We ran scalar-relativistic CCSD(T) on a two-atom system of uncharged Na and Re in free space (lowest electronic state found, head-on collision, by centre-of-mass energy) (remark: not checked against measurements; lacks spin-orbit coupling, which matters here; less sure, as one determinant describes the pair poorly) and found that its distance of closest approach (at 1 eV) is 2.282 Å.

When CCO adsorbed on W(110) is calculated with r2SCAN+rVV10//rev-vdW-DF2 (remark: the same calculation in rev-vdW-DF2 missed its lab check), the formation energy (against CH4(g), H2O(g) and H2(g)) is 1.85 eV.

We ran scalar-relativistic LDA on a two-atom system of uncharged Ar and Ca in free space (lowest electronic state found, head-on collision, by centre-of-mass energy) (remark: not checked against measurements) and found that its distance of closest approach (at 1 eV) is 2.233 Å, its distance of closest approach (at 3 eV) is 1.946 Å, its distance of closest approach (at 10 eV) is 1.630 Å, its distance of closest approach (at 30 eV) is 1.319 Å, its distance of closest approach (at 100 eV) is 0.972 Å and its distance of closest approach (at 300 eV) is 0.721 Å.

We ran rev-vdW-DF2 on the loss of one Cl atom from adsorbed ScCl2 to the Al/Sc-terminated Al3Sc(111) surface, leaving ScCl* and Cl* (remark: this method missed its lab check) and found that its activation barrier from the adsorbed reactant is 0.86 eV.

When a surface Cu atom (bonded to 9 Cu, and to Cl of the adsorbate; level with the adsorbate-free surface's top heavy atom; one of 7 alike) beside the adsorbed product of the step MoCl5 → MoCl4* + Cl* on bare Cu(111) (coverage 1.14 per nm²) is calculated with r2SCAN on r2SCAN+rVV10 geometries (remark: the product may have lower forms), the Bader charge of Cu (ground state) is 0.16 e, the Bader charge of Cu (with the core hole, counting its charge) is 0.66 e and the range of the initial-state Cu 2p3/2 shifts over the like atoms (highest less lowest) is 0.08 eV.

We ran r2SCAN on an O atom (bonded to 2 In and 2 Ga; 3.51 Å from the defect) at interstitial H (charge -1; as a hydroxyl; nearest metals Ga at 2.5 Å, In at 2.6 Å, Ga at 2.6 Å, In at 2.8 Å and Ga at 2.9 Å) in amorphous InGaO_x (In/Ga = 1/2) (remark: such values missed their lab check; a learned potential made the glass; metals trap two of the electrons, and in HSE06 such forms are almost never as stable as charge +1; includes a lasting rearrangement of the glass) and found that its quadrupole coupling C_Q of ¹⁷O is -3.64 MHz and its field-gradient asymmetry η is 0.41.

We ran PBEsol on rutile TiO2 with 2 Ga for Ti and 2 Ta for Ti in 8 formula units (lowest arrangement found, stress-free, space group Cm, the ideal rutile cell's axes a ≤ b, single domain at 0 K and fixed strain) (remark: the same calculation in r2SCAN+rVV10 missed its lab check; a very soft mode makes the permittivity uncertain along one axis; functionals disagree on whether it's polar; the cell is polar, so this may be a frozen ferroelectric's response; undoped rutile TiO2 comes out much too soft) and found that its mean static permittivity is 176, its static permittivity along a is 225, its static permittivity along b is 225 and its static permittivity along c is 77.1.

When reacted SiH4 (split into SiH3 (on O) and H (on Hf)) on HfO2(-111) (monoclinic, clean surface) (coverage 0.76 per nm²) is calculated with r2SCAN on r2SCAN+rVV10 geometries (remark: other products may be lower), the shift of the vacuum level by the adsorbate (relative to the adsorbate-free surface) is 0.31 eV.

When the O atom (of those within 4 Å) whose 1s level changes most at an O vacancy (charge +2) in amorphous 10:1:1 indium-gallium-zinc oxide is calculated with LAK with a full core hole on r2SCAN geometries (remark: such values missed their lab check; a learned potential made the glass; some sites aren't minima in HSE06; some sites include a lasting rearrangement of the glass), the shift of the centroid of the O K-edge absorption (relative to the same atom without the defect, mean over 16 sites) is -0.17 eV, the shift of the centroid of the O K-edge absorption (relative to the same atom without the defect, lowest of 16 sites) is -0.89 eV, the shift of the centroid of the O K-edge absorption (relative to the same atom without the defect, highest of 16 sites) is 0.44 eV, the scatter (1σ) of the shift of the centroid of the O K-edge absorption (over 16 sites) is 0.33 eV, the shift of the centroid of the O K-edge absorption (relative to the same atom without the defect, mean over the 3 sites where it's bonded to 3 In and 1 Zn) is -0.56 eV and the shift of the centroid of the O K-edge absorption (relative to the same atom without the defect, mean over the 6 sites where it's bonded to 4 In) is 0.00 eV.

When the reaction cyclo[CH(O)CH2CH2CHCHCH]* + O* → cyclo[CH(O)CH2CHCHCHCH]* + OH* on Rh(111) is calculated with rev-vdW-DF2, the C-H distance in the transition state (breaking bond) is 1.46 Å, the H-O distance in the transition state (forming bond) is 1.14 Å, the magnitude of the transition state's imaginary frequency (rigid slab) is 948 cm-1, the net Bader charge on the adsorbate in the transition state is -1.05 e and the zero-point correction to the forward barrier is -0.16 eV.

We ran r2SCAN ΔSCF on r2SCAN+rVV10 geometries on an F atom (bonded to S; one of 2 alike) of intact adsorbed SF4 on bare Ru(0001) (coverage 0.99 per nm²) (remark: its lab check passed, but had no case like this; at best metastable, as a reacted form is lower) and found that its core-level F 1s binding energy (from the Fermi level, calibrated to one measured line) is 684.46 eV.

When SiF4 adsorbed on Mo(111) is calculated with r2SCAN+rVV10//rev-vdW-DF2 (remark: the same calculation in rev-vdW-DF2 missed its lab check on binding energies), the harmonic free energy of adsorption at 10 Pa (200 °C) is 0.58 eV, the harmonic free energy of adsorption at 10 Pa (300 °C) is 0.79 eV and the harmonic free energy of adsorption at 10 Pa (400 °C) is 0.99 eV.